Calculated properties

formula & space group & case & method & remark & result \\
\hline
Cs2SnClBr5 & I4mm & - & PET-OMAD-S+D3(BJ) (machine-learned potential) & - & ΔEf -1.6 eV atom⁻¹ \\
FeCu4In & F-43m & - & DFT (LDA) & not the ground state & average volume per atom 13 Å3/atom \\
tetragonal MgHgPb₂P₄ & #82 & - & HISS+SOC & - & electron effective mass m* 0.06 m_e \\
trigonal WMo₂O₈ & #164 & -3% biaxial strain in the (0001) plane & rVV10 & - & calculated electronic band gap 0.0 eV \\
orthorhombic Mg₂In₂IBr₃Cl₂ & #69 & - & DFT-PBEsol & doubtful: the cell and its end members may not have kept one structure & ΔE_mix vs. P4/mmm MgInBr₂Cl and P4/mmm MgInI₂Cl 5.579 meV per atom \\
cubic Cs₂LiAlCl₆ & #225 & - & DFT (r2SCAN) & - & calculated electronic band gap 4.7 eV \\
orthorhombic Ti₅Ru & #65 & +1% uniaxial strain along [100] & CHGNet 0.3.0 (machine-learned potential) & doubtful: it relaxed to a cell whose proportions differ from the given one's by over 8% & E_strain 0.304 meV per atom; uniaxial stress (+ tensile, − compressive) 0.598 GPa \\
half-Heusler YPdSb & #216 & -2.4% biaxial strain in the (001) plane & DFT (LDA) & - & average volume per atom 22 Å3/atom \\
Nb2Se3Te & P-6m2 & - & rVV10 & - & density 6.300 g/cm^3; mean nearest-neighbour (NN) spacing 2.692 angstrom; unit cell dimension a 3.548 angstrom; length of lattice vector c 26.61 angstrom; ⟨d⟩ from the Nb site to its 6 NNs 2.692 angstrom \\
orthorhombic Ti₃CN₂ & #71 & - & DFT (r2SCAN) & - & unit cell dimension a 3.013 angstrom; unit cell dimension b 4.255 angstrom; length of lattice vector c 9.065 angstrom; density 5.248 g/cm^3; mean nearest-neighbour (NN) spacing 2.121 angstrom \\
SrRhO6I & P312 & - & DFT (r2SCAN) & without LO-TO splitting & highest-frequency Γ mode without LO–TO splitting 671 cm⁻¹ \\
tetragonal MgTi₂Rh₃ & #123 & - & PET-OMat-S (machine-learned potential) & - & ΔEf -0.8 eV atom⁻¹ \\
cubic Rb₂LiSb & #216 & - & DFT-PBEsol & - & minimum optical phonon frequency ω_min at the Γ point (imaginary modes negative) 68.54 cm⁻¹ \\
tetragonal Mg₄LaAg & #123 & - & MACE-MPA-0 (machine-learned potential) & - & minimum optical phonon frequency ω_min at the Γ point (imaginary modes negative) 56.83 cm⁻¹ \\
cubic LiMoOsGa & #216 & - & hybrid DFT (HSE06) & - & bulk elastic modulus 213 GPa \\
rhombohedral RbScTe₂ & #166 & -0.5% uniaxial strain along [1-100] & DFT (r2SCAN) & - & unit cell dimension a 4.317 angstrom; length of lattice vector c 25.36 angstrom; density 4.677 g/cm^3; mean nearest-neighbour (NN) spacing 3.128 angstrom; d_min(Te–first shell) 2.965 angstrom; longest Te bond length in the first coordination shell 2.971 angstrom \\
triclinic CsVSSe₂ & #2 & - & hybrid DFT (HSE06) & - & ΔEf -1.1 eV atom⁻¹ \\
trigonal C₅Ge₄Si₃ & #156 & - & OFR2 & - & DOS near EF (about ±0.4 eV) 0.157 states/eV per atom \\
tetragonal Y₂N & #141 & - & PET-OMat-S (machine-learned potential) & without LO-TO splitting & highest-frequency Γ mode without LO–TO splitting 370 cm⁻¹ \\
tetragonal Sc₂NbGaC & #123 & - & DFT (r2SCAN) & - & density 5.220 g/cm^3; mean nearest-neighbour (NN) spacing 2.362 angstrom; unit cell dimension a 4.422 angstrom; length of lattice vector c 4.304 angstrom; ⟨d⟩ from the Nb site to its 2 NNs 2.152 angstrom \\
orthorhombic Mg₂CdZnSe₂S₂ & #38 & - & DFT-PBEsol & - & ΔEf -1.0 eV atom⁻¹ \\
monoclinic Sr₂CdB₂O₆ & #12 & - & HISS & doubtful & hole conductivity effective mass (directional harmonic mean) 1.267 m_e \\
tetragonal Ti₄Fe & #87 & - & hybrid DFT (HSE06) & - & bulk elastic modulus 144 GPa \\
AgHg2InS4 & I-42m & - & PET-MAD-S 1.6 (machine-learned potential) & without LO-TO splitting & highest-frequency Γ mode without LO–TO splitting 298 cm⁻¹ \\